Simulation summary

We ran SOGGA11 on rhombohedral W4Nb3 [R3m, rhombohedral] and found that its DOS within ~0.2 eV of E_F is 0.504 states/eV per atom.
When Ti2MoGeSi5 [C2] is calculated with optB88-vdW, the DOS within ~0.2 eV of E_F is 0.309 states/eV per atom.
We ran hybrid DFT (HSE06) on hexagonal MoRu2Ni [P-6m2, hexagonal] (at 4.5 GPa) and found that its DOS within ~0.2 eV of E_F is 0.915 states/eV per atom and its avg. Fermi velocity v_F is 3.862 10⁵ m/s.
We ran optB86b-vdW on CuGaGe [P4/nmm] and found that its DOS within ~0.2 eV of E_F is 0.374 states/eV per atom.
We ran DFT (r2SCAN) on orthorhombic La2IrNi2 [Immm, orthorhombic] and found that its DOS within ~0.2 eV of E_F is 0.853 states/eV per atom, its unscreened plasma energy averaged over polarisation directions is 3.526 eV and its (ρλ)_avg over directions is 13.44 10⁻¹⁶ Ω m².
When cubic ZnGaAl [F-43m, cubic] is calculated with HISS, the DOS within ~0.2 eV of E_F is 0.256 states/eV per atom and the avg. Fermi velocity v_F is 13.44 10⁵ m/s.
When SrAg2Ga [R-3m] is calculated with WC, the DOS within ~0.2 eV of E_F is 0.504 states/eV per atom and the avg. Fermi velocity v_F is 6.704 10⁵ m/s.
We ran hybrid DFT (HSE06) on hexagonal CuZnIn2 [P63/mmc, hexagonal] (on the lattice of IrZnIn2) (remark: doubtful) and found that its DOS within ~0.2 eV of E_F is 0.224 states/eV per atom.
When rhombohedral SrCu2Ga [R-3m, rhombohedral] is calculated with DFT (LDA), the DOS within ~0.2 eV of E_F is 0.476 states/eV per atom and the avg. Fermi velocity v_F is 6.337 10⁵ m/s.
When SrNi2Si2N [I4/mmm] is calculated with DFT (r2SCAN), the DOS within ~0.2 eV of E_F is 0.330 states/eV per atom.
We ran DFT-PBEsol on tetragonal Ti4Cr [I4/m, tetragonal] (-3% biaxial strain in the (001) plane) and found that its DOS within ~0.2 eV of E_F is 1.457 states/eV per atom, its energy difference ΔE with respect to the unstrained lattice is 19.61 meV per atom and its average in-plane stress (tensile positive) is -6.840 GPa.
When tetragonal Ti4NbCo5 [P4/mmm, tetragonal] (at 3 GPa) is calculated with DFT (r2SCAN), the DOS within ~0.2 eV of E_F is 0.579 states/eV per atom, the spin polarization ratio near the Fermi energy is 63.00 % and the maximum spin magnetic moment on a single atom is 1.538 μ_B.
When orthorhombic V2Ni [Fmmm, orthorhombic] is calculated with DFT (r2SCAN), the DOS within ~0.2 eV of E_F is 0.969 states/eV per atom and the avg. Fermi velocity v_F is 3.415 10⁵ m/s.
We ran DFT (r2SCAN) on trigonal InAl2P2Bi [P3m1, trigonal] (on the lattice of InAl2P2Sb) and found that its DOS within ~0.2 eV of E_F is 0.182 states/eV per atom.
When L12 TiRh3 (+1.5% uniaxial strain along [001]) is calculated with optB88-vdW, the DOS within ~0.2 eV of E_F is 0.960 states/eV per atom, the avg. Fermi velocity v_F is 3.955 10⁵ m/s, the energy difference ΔE with respect to the unstrained lattice is 2.298 meV per atom and the axial stress under uniaxial loading (tensile positive) is 3.638 GPa.
We ran TM on trigonal Mo3TiC2Sn2 [P3m1, trigonal] (on the lattice of Nb3TiC2Sn2) and found that its DOS within ~0.2 eV of E_F is 0.616 states/eV per atom.
We ran r2SCAN+SOC on monoclinic InAl3N3Sb [Pm, monoclinic] and found that its DOS within ~0.2 eV of E_F is 0.142 states/eV per atom.
We ran DFT (r2SCAN) on AlB2-type NbB2 (-0.8% biaxial strain in the (10-10) plane) and found that its DOS within ~0.2 eV of E_F is 0.322 states/eV per atom, its avg. Fermi velocity v_F is 8.671 10⁵ m/s, its energy difference ΔE with respect to the unstrained lattice is 2.392 meV per atom and its average in-plane stress (tensile positive) is -5.267 GPa.
We ran DFT (LDA) on tetragonal V4NiZn [P4/mmm, tetragonal] and found that its DOS within ~0.2 eV of E_F is 1.005 states/eV per atom.
When orthorhombic Sc2ZrS4 [Cmmm, orthorhombic] is calculated with DFT-PBEsol, the DOS within ~0.2 eV of E_F is 0.441 states/eV per atom, the G_H is 54.34 GPa, the Young's modulus E in the Hill approximation is 133.4 GPa, the Hill-averaged Poisson ratio is 0.228, the longitudinal sound velocity v_l (polycrystalline) is 6.318 km s⁻¹ and the polycrystalline shear wave velocity is 3.752 km s⁻¹.
When cubic ScCu4Cd [F-43m, cubic] is calculated with DFT (r2SCAN), the DOS within ~0.2 eV of E_F is 0.476 states/eV per atom.
We ran r2SCAN+rVV10 on tetragonal WCu [P4/mmm, tetragonal] and found that its DOS within ~0.2 eV of E_F is 0.652 states/eV per atom, its avg. Fermi velocity v_F is 5.209 10⁵ m/s, its unscreened plasma energy averaged over polarisation directions is 6.827 eV, its unscreened plasma energy in the basal plane is 7.512 eV, its ħω_p,c is 5.194 eV and its (ρλ)_avg over directions is 7.617 10⁻¹⁶ Ω m².
When Sc4Sb3Se [Cmmm] is calculated with r2SCAN+SOC, the DOS within ~0.2 eV of E_F is 0.301 states/eV per atom.
We ran AM05 on CoRh [Amm2] (on the lattice of FeCo) and found that its DOS within ~0.2 eV of E_F is 1.540 states/eV per atom, its spin polarization ratio near the Fermi energy is 18.94 % and its maximum spin magnetic moment on a single atom is 0.610 μ_B.
When cubic HfMo3N4 [Pm-3m, cubic] is calculated with SOGGA, the DOS within ~0.2 eV of E_F is 0.708 states/eV per atom.
We ran DFT (LDA) on trigonal ordered VS0.5SeTe0.5 [P3m1, trigonal] and found that its DOS within ~0.2 eV of E_F is 0.891 states/eV per atom and its maximum spin magnetic moment on a single atom is 0.023 μ_B.
When Fe4Pt5 [I4/mmm] is calculated with r2SCAN+SOC, the DOS within ~0.2 eV of E_F is 0.840 states/eV per atom, the maximum spin magnetic moment on a single atom is 3.276 μ_B and the maximum absolute local orbital moment is 0.074 μ_B.
When cubic MgScCu4 [F-43m, cubic] (-1% uniaxial strain along [111]) is calculated with hybrid DFT (HSE06), the DOS within ~0.2 eV of E_F is 0.422 states/eV per atom, the energy difference ΔE with respect to the unstrained lattice is 0.737 meV per atom and the axial stress under uniaxial loading (tensile positive) is -1.613 GPa.
We ran mBEEF on A15 Mo3Ir (-2% uniaxial strain along [111]) and found that its DOS within ~0.2 eV of E_F is 1.023 states/eV per atom, its energy difference ΔE with respect to the unstrained lattice is 5.531 meV per atom and its axial stress under uniaxial loading (tensile positive) is -5.575 GPa.
We ran HISS on tetragonal Pd2PtSn [P4/mmm, tetragonal] (-1.5% biaxial strain in the (001) plane) (remark: doubtful: the average over energy may be far from the value at the Fermi level itself, and can even change the other way) and found that its DOS within ~0.2 eV of E_F is 0.197 states/eV per atom.
We ran DFT (r2SCAN) on orthorhombic TaW3Mo4 [Pmmm, orthorhombic] (-0.75% biaxial strain in the (100) plane) and found that its DOS within ~0.2 eV of E_F is 0.477 states/eV per atom and its average in-plane stress (tensile positive) is -4.475 GPa.
We ran optPBE-vdW on ZrSi [Pm-3m] and found that its DOS within ~0.2 eV of E_F is 1.479 states/eV per atom, its avg. Fermi velocity v_F is 3.103 10⁵ m/s and its total-energy difference E − E_Cmcm is 573.7 meV per atom.